Computed values

formula & symmetry & case & theory & remark & result \\
\hline
Ti2Pt2GeSi & R3m & - & DD-RSH-CAM & - & calculated energy band gap 1.42 eV \\
monoclinic Ir2CuZn & C2/m & - & HSE06 & - & calculated energy band gap 0.00 eV \\
FrInO2 & I-42d & +2% uniaxial strain along [100], other dimensions held & PBEsol & - & calculated energy band gap 1.61 eV \\
HfNb4 & R-3m & - & HSE06 & - & K0 158 GPa \\
tetragonal AuCd2InS4 & I-42m & - & rev-vdW-DF2 & - & mean atomic volume 25.3 Å³/atom \\
orthorhombic Sn3PbSi2 & Imm2 & +3.6% biaxial strain in the (100) plane & r2SCAN & - & calculated energy band gap 0.00 eV \\
Ra2MgCaSe4 & P2/m & - & r2SCAN+D3(BJ) & - & mean atomic volume 30.5 Å³/atom \\
LiYSeTe & P3m1 & - & PBEsol & - & static relative permittivity 12.7 \\
GaAl5PAs5 & P3m1 & +2.4% biaxial strain in the (0001) plane & DD-r2SCANH & - & calculated minimum direct energy gap 1.995 eV \\
KAlSbH & R3m & +2% biaxial strain in the (0001) plane & PBEsol & - & mean atomic volume 26.4 Å³/atom \\
Nb2CSb MAX phase & P63/mmc & - & MACE-MPA-0 (machine-learned potential) & - & mean atomic volume 16.1 Å³/atom \\
tetragonal CaAl3Au4 & P4/mmm & - & PET-MAD-S 1.6 (machine-learned potential) & - & formation energy -0.42 eV atom⁻¹ \\
Rb5CuSbAs & R3m & - & HSE06 & - & calculated minimum direct energy gap 1.352 eV \\
tetragonal V3NbRu2 & P4/mmm & - & PET-OMAD-S (machine-learned potential) & - & wavenumber of the lowest-lying optical phonon at the Brillouin zone centre (negative if imaginary) 102.4 cm^-1 \\
monoclinic K2AuCuSe2 & C2/m & - & LDA & doubtful & static relative permittivity 9.3 \\
monoclinic VH4O2BrCl & Cm & - & r2SCAN & not the ground state & directional harmonic mean hole mass ⟨1/mh*⟩⁻¹ 3.859 m₀; highest Γ-point phonon frequency of the simulation cell 3653 cm^-1; largest single-site spin moment (m_max) 2.410 Bohr magnetons \\